{"compound": "NF3 adsorbed on hydroxylated wurtzite ZnO(0001), with 5.6 bridging OH per nm²", "system": "coverage 0.92 per nm², intact", "method": "r2SCAN+rVV10", "remark": "the slab has an unscreened polarization field; at best metastable, as a reacted form is lower in r2SCAN+rVV10", "closest-contact distance between adsorbate N and surface Zn atoms not bonded to each other [Å]": 2.90, "largest F-N bond length change upon adsorption [Å]": 0.006}